Q: What does r²SCAN+rVV10 on rescaled r²SCAN geometries give for S bound to the Mo vacancy in Mo2C (dimolybdenum carbide) (Pbcn) (4 Mo and 2 C around the S atom, C of the host moved out of lattice position) (remark: not checked against measurements; the lowest interstitial has a host atom off its site, which may take a high barrier to reach; in the undisturbed crystal it would dissolve less, bind to vacancies more strongly and perhaps move faster)?
A: The binding energy of interstitial sulfur to the vacancy excluding ZPE (positive for attraction) is 2.97 eV and the S–vacancy binding energy (relative to interstitial S, positive for attraction, with r2SCAN ZPE correction) is 2.99 eV.

Task: estimate the RPBE on rescaled r²SCAN geometries result for S bound to the Co vacancy in CoSi (cobalt monosilicide) (P213) (3 Co and 5 Si around the sulfur atom) (remark: not checked against measurements; the small cell strains the interstitial, raising its energy).
Answer: binding energy of interstitial sulfur to the vacancy excluding ZPE (positive for attraction) 2.98 eV and S–vacancy binding energy (relative to interstitial S, positive for attraction, with r2SCAN ZPE correction) 3.01 eV

Q: What does RPBE on rescaled r²SCAN geometries give for one sulfur atom captured by a single vacancy in Pt (platinum) (Fm-3m) (S in 8-fold Pt coordination) (remark: not checked against measurements; run without spin, though r2SCAN would give the crystal moments; the small cell strains the interstitial, raising its energy)?
A: The binding energy of interstitial sulfur to the vacancy excluding ZPE (positive for attraction) is 1.80 eV and the S–vacancy binding energy (relative to interstitial S, positive for attraction, with r2SCAN ZPE correction) is 1.84 eV.

Task: estimate the PBEsol on rescaled r²SCAN geometries result for S bound to the Al vacancy in NbAl3 (niobium trialuminide) (I4/mmm) (minimum-energy Al position, S coordination: 4 Nb + 8 Al) (remark: not checked against measurements).
Answer: binding energy of interstitial sulfur to the vacancy excluding ZPE (positive for attraction) 4.27 eV and S–vacancy binding energy (relative to interstitial S, positive for attraction, with r2SCAN ZPE correction) 4.31 eV

Q: What does r²SCAN give for S bound to the Ta vacancy in TaN (tantalum nitride) (P-62m) (energetically most favorable Ta site, S adjacent to 1 Ta and 3 N) (remark: not checked against measurements; the small cell strains the interstitial, raising its energy; includes the vacancy's move to another kind of site)?
A: The binding energy of interstitial sulfur to the vacancy excluding ZPE (positive for attraction) is 2.12 eV and the Eb of interstitial S to the vacancy (with ZPE, Eb > 0 for attraction) is 2.16 eV.